Computed values

optB88-vdW//r2SCAN+rVV10 gives the reaction [C6H4FN]H* + Hf(NMe2)4 → [C6H4FN]Hf(NMe2)3* + HNMe2 (Hf(NMe2)4 = tetrakis(dimethylamido)hafnium) at a full inhibitor layer of FC6H4NH2 (bound by FC6H4NH2 + OH* → C6H5NF* + H2O; 3.3 per nm²) on a-HfO2 (6.7 OH/nm²) (1.19 nm² supercell) (remark: not checked against measurements; an unconfirmed saddle; one patch of a glass that a learned potential made; other bonds change too) a transition-state energy relative to the separated reactants of -0.10 eV and a reaction barrier from the adsorbed state of 1.03 eV. transition-state theory on r2SCAN+rVV10 predicts that H2 adsorbed on TiN(111), with a full layer of O in the places of the next N, and H on one O in three, carrying the product of O-H* + Ru(EtCp)(NC4H4) → O-Ru(EtCp)* + pyrrole (0.93 nm² surface unit cell, gas-phase pressure of 10 Pa) (remark: not checked against measurements; the precursor's own reaction is doubtful) has a base-10 logarithm of the equilibrium fractional coverage of the intact adsorbate at 250 °C, without reactions of -7.7.